Calculated properties

Q: What does r2SCAN meta-GGA give for HfZr6In (No. 123)?
A: The elastic constant (C11) is 124 GPa, the elastic constant (C12) is 85.3 GPa, the elastic constant (C13) is 78.3 GPa, the elastic constant (C33) is 132 GPa, the elastic constant (C44) is 60.2 GPa and the elastic constant (C66) is 71.0 GPa.

Q: What does r2SCAN meta-GGA give for V4MoAl (No. 123)?
A: The absorption of a small sphere in water (400 to 700 nm) is 11 μm²/μm³ and the absorption of a small sphere in water (700 to 1350 nm) is 3.2 μm²/μm³.

Q: What does r2SCAN shifted to the HSE06 gap give for Tl2GeF4 (No. 42)?
A: The refractive index at long wavelengths is 1.79, the electronic permittivity is 3.19, the refractive index at 589 nm is 1.84, the birefringence at long wavelengths is 0.057, the birefringence at 589 nm is 0.072 and the Abbe number is 19.

Task: estimate the r2SCAN meta-GGA result for TiTa2P (Cmcm).
Answer: unscreened plasma energy of free electrons 3.77 eV, least unscreened plasma energy over polarisations 3.71 eV, lowest plasmon 20.87 eV, sunlight absorbed by an opaque piece 44 %, daylight through a 10 nm film 21 % and width of hyperbolic range 0.00 eV

Q: What does r2SCAN meta-GGA give for La4Ir3 (No. 220)?
A: The field gradient Vzz (La) is -3.73 ×10²¹ V/m², the field gradient's asymmetry (La) is 0.00, the quadrupole coupling size (La) is 18.6 MHz and the highest NQR line (La) is 3.98 MHz.

Task: estimate the r2SCAN meta-GGA result for BaAu4Ge2 (No. 12).
Answer: mean Bader basin volume (Ba) 24.3 Å³, mean Bader basin volume (Au) 24.2 Å³ and mean Bader basin volume (Ge) 18.6 Å³

Q: What does r2SCAN meta-GGA give for Mg4NiRh5 (No. 123)?
A: The states at the Fermi level is 0.53 per eV per atom.

Task: estimate the r2SCAN+rVV10 result for C28H32Br2CuN8O2 (No. 2).
Answer: distance to the next valence band of its spin 0.25 eV and distance to the valence top of the other spin 0.00 eV

Task: estimate the r2SCAN+rVV10 result for Ag2AuSiTe4 (No. 121).
Answer: wavelength (dip in reflectance) 490 nm and reflectance (dip in reflectance) 25 %

Q: What does r2SCAN meta-GGA give for WPt6Au (No. 123)?
A: The mean Bader basin volume (W) is 12.2 Å³, the mean Bader basin volume (Pt) is 16.0 Å³ and the mean Bader basin volume (Au) is 16.2 Å³.

Task: estimate the r2SCAN meta-GGA result for MoNi12Ga3 (P4/mmm).
Answer: magnetisation 0.080 T and spin polarisation at Fermi level -48 %

Q: What does r2SCAN meta-GGA give for MoIr2Zn (No. 123) (remark: metallic, and in good metals electrons carry most of the heat)?
A: The bulk over shear modulus is 1.94, the longitudinal sound speed is 5.30 km/s, the transverse sound speed is 2.93 km/s, the mean sound speed is 3.26 km/s, the Debye temperature is 401 K and the minimum lattice thermal conductivity is 1.1 W/(m K).

Q: What does r2SCAN+U give for tavorite-type NaFe(SO4)F?
A: The electrons per atom (filled shells, F 2p) is 5.7 and the band centre from the valence band top (filled shells, F 2p) is -5.34 eV.

Q: What does r2SCAN meta-GGA give for MnRh4 (No. 87)?
A: The plasma frequency is 3.83 eV, the rms Fermi velocity is 2.58 ×10⁵ m/s, the resistivity times mean free path is 9.51 ×10⁻¹⁶ Ω m², the lowest plasma frequency is 3.67 eV, the highest plasma frequency is 4.13 eV and the resistivity times mean free path along best axis is 7.81 ×10⁻¹⁶ Ω m².

Q: What does r2SCAN meta-GGA give for EuAl2Si2O8 (P-3c1)?
A: The electron mass (in the ab plane) is 0.46 m_e and the electron mass (along c) is 0.50 m_e.

Task: estimate the r2SCAN meta-GGA result for HfCoSi (No. 62).
Answer: plasma frequency 1.83 eV, rms Fermi velocity 2.12 ×10⁵ m/s, resistivity times mean free path 33.5 ×10⁻¹⁶ Ω m², lowest plasma frequency 1.79 eV, highest plasma frequency 1.88 eV and resistivity times mean free path along best axis 31.0 ×10⁻¹⁶ Ω m²